Calculated properties

tetragonal MnPt<sub>2</sub>Co [I4/mmm, no. 139] by PBEsol (remark: not the ground state) -> ΔH<sub>f</sub> -0.2 eV per atom
rhombohedral Hf<sub>5</sub>Tl<sub>2</sub>N<sub>3</sub> [R-3m, no. 166] by PET-MAD-S 1.6 (machine-learned potential) -> ΔH<sub>f</sub> -1.2 eV per atom
monoclinic Ba<sub>2</sub>GaSe<sub>4</sub> [P2<sub>1</sub>/c, no. 14] by PET-OMat-S (machine-learned potential) -> ΔH<sub>f</sub> -1.4 eV per atom
orthorhombic LaIrGe<sub>2</sub> [Cmcm, no. 63] by PBEsol -> ΔH<sub>f</sub> -0.8 eV per atom
orthorhombic Mg<sub>2</sub>Pb<sub>3</sub>S<sub>3</sub>Se<sub>2</sub> [Imm2, no. 44] by PET-OMat-S (machine-learned potential) -> ΔH<sub>f</sub> -0.8 eV per atom
monoclinic Au<sub>2</sub>HgSiS<sub>3</sub>Se [Cm, no. 8] by HSE06 (remark: doubtful: it relaxed to a cell whose proportions differ from the given one's by over 8%) -> ΔH<sub>f</sub> -0.3 eV per atom
monoclinic Ba<sub>2</sub>WAuO<sub>6</sub> [C2/m, no. 12] by LDA (remark: doubtful: it includes the strain energy of another functional's geometry) -> ΔH<sub>f</sub> -2.6 eV per atom
rhombohedral LiBrF<sub>6</sub> [R-3m, no. 166] by r2SCAN -> ΔH<sub>f</sub> -1.3 eV per atom
cubic TeSe [F-43m, no. 216] by r2SCAN -> ΔH<sub>f</sub> 0.6 eV per atom
rhombohedral MgZr<sub>2</sub>Pt<sub>4</sub>Zn [R3m, no. 160], R3m order with 25% unlike pairs by SevenNet-0 (machine-learned potential) -> ΔH<sub>f</sub> -0.8 eV per atom
tetragonal UNiAs<sub>2</sub> [P4/nmm, no. 129] by MACE-MPA-0 (machine-learned potential) (remark: not the ground state) -> ΔH<sub>f</sub> -0.6 eV per atom
trigonal Zr<sub>4</sub>S<sub>6</sub>SeTe [P3m1, no. 156] by HSE06 (remark: doubtful: it includes the strain energy of another functional's geometry) -> ΔH<sub>f</sub> -1.6 eV per atom
orthorhombic Ba<sub>5</sub>P<sub>4</sub> [Cmce, no. 64] by r2SCAN -> ΔH<sub>f</sub> -1.3 eV per atom
AgCuSnTe3 [P21/m] by SevenNet-l3i5 (machine-learned potential) -> ΔH<sub>f</sub> -0.1 eV per atom
monoclinic CsMg<sub>2</sub>I<sub>5</sub> [C2, no. 5] by PBEsol -> ΔH<sub>f</sub> -1.3 eV per atom
orthorhombic SrLi<sub>2</sub>Pd [Cmcm, no. 63] by r2SCAN -> ΔH<sub>f</sub> -0.3 eV per atom
triclinic C<sub>5</sub>H<sub>9</sub>Cl<sub>4</sub>Hg<sub>2</sub>NO<sub>2</sub> [P1, no. 1] by LDA (remark: doubtful: it includes the strain energy of another functional's geometry) -> ΔH<sub>f</sub> -0.6 eV per atom
hexagonal NiCo<sub>5</sub>Ge<sub>3</sub> [P6<sub>3</sub>/mcm, no. 193] by PBEsol -> ΔH<sub>f</sub> -0.2 eV per atom
rhombohedral Ba<sub>2</sub>SnI<sub>6</sub> [R-3m, no. 166] by LDA (remark: doubtful: it includes the strain energy of another functional's geometry) -> ΔH<sub>f</sub> -1.8 eV per atom
monoclinic FeCd<sub>2</sub>SeTe<sub>2</sub> [C2/m, no. 12] by PBEsol -> ΔH<sub>f</sub> -0.1 eV per atom
trigonal Hg<sub>2</sub>Be<sub>4</sub>S<sub>3</sub>Se<sub>3</sub> [P3m1, no. 156] by HSE06 -> ΔH<sub>f</sub> -0.7 eV per atom
cubic SrPtGa [P2<sub>1</sub>3, no. 198] by PBEsol -> ΔH<sub>f</sub> -0.8 eV per atom
Mg4Hf4Cu3AgIn4 [P-43m] by PET-MAD-S 1.6 (machine-learned potential) -> ΔH<sub>f</sub> -0.1 eV per atom
hexagonal MgCo<sub>6</sub>As<sub>4</sub> [P-6m2, no. 187] by BEEF-vdW -> ΔH<sub>f</sub> -0.2 eV per atom
monoclinic WMoPAs<sub>3</sub> [Cm, no. 8] by r2SCAN -> ΔH<sub>f</sub> -0.2 eV per atom
orthorhombic Cs<sub>2</sub>Li<sub>2</sub>NiPdSe<sub>4</sub> [Pmm2, no. 25] by r²SCAN+rVV10 -> ΔH<sub>f</sub> -0.8 eV per atom
hexagonal MnNi<sub>5</sub> [P-62m, no. 189] by HSE06 (remark: doubtful) -> ΔH<sub>f</sub> -0.1 eV per atom
tetragonal SrHg<sub>4</sub>Ge<sub>3</sub> [P4/mmm, no. 123] by MS-PBEl -> ΔH<sub>f</sub> -0.2 eV per atom
FeSbP [Pmn21] by r2SCAN -> ΔH<sub>f</sub> -0.1 eV per atom
trigonal TiV<sub>2</sub>S<sub>6</sub> [P-31m, no. 162] by PET-OMat-S (machine-learned potential) (remark: doubtful: it includes the strain energy of another functional's geometry) -> ΔH<sub>f</sub> -1.0 eV per atom
monoclinic Ga<sub>4</sub>Al<sub>2</sub>N<sub>5</sub>P [Cm, no. 8] by LDA (remark: doubtful: it includes the strain energy of another functional's geometry) -> ΔH<sub>f</sub> -0.8 eV per atom
tetragonal Cu<sub>4</sub>S<sub>3</sub> [I4<sub>1</sub>/amd, no. 141] by MS-B86bl (remark: doubtful: it includes the strain energy of another functional's geometry) -> ΔH<sub>f</sub> 0.1 eV per atom